Simulation summary

LDA predicts that Pca2₁ Hf0.5Zr0.5O2 with Y on 12.5% and W on 6.25% of the cation sites (zero stress, single Hf13Zr13Y4W2O64 SQS, single domain, axis 1 ∥ long axis, axis 3 ∥ P (fluorite reference)) (remark: not checked against measurements) has an elastic constant C11 of 359 GPa, an elastic constant C22 of 372 GPa, an elastic constant C33 of 360 GPa, an elastic constant C23 of 128 GPa, an elastic constant C13 of 117 GPa and an elastic constant C12 of 146 GPa.
scalar-relativistic PBE0 gives an isolated system of one neutral cobalt atom and one neutral tantalum atom (spin-polarized (unrestricted), lowest state found) (remark: unlike r2SCAN's) a Nα − Nβ at R = 0.7 Å of 2 and a Nα − Nβ at R = 1.2 Å of 2.
r2SCAN+rVV10 predicts that wurtzite-structure Al0.67Sc0.33N with 16.7% of its cation sites occupied by Ga ((0001) film, 0% biaxial strain, one Al24Sc16Ga8N48 SQS) has an average Born effective charge of N perpendicular to the c axis of -2.77 e and a mean transverse (Born) effective charge Z*T of N for displacement and polarization along c of -2.93 e.
rev-vdW-DF2//r2SCAN+rVV10 gives the etch step *Ge + *OH + HF(g) → *Ge-F + H2O(g) (HF turning OH into H2O; once the site has reacted with 1 HF) on bare (110) surface of rutile GeO2 (in-plane supercell area: 1.07 nm2) (remark: not checked against measurements; sensitive to the slab's thickness) an intrinsic barrier from the adsorbed state of 0.11 eV, a TS energy relative to separated reactants of -0.39 eV and an ETS − E_products(ads) of 0.06 eV.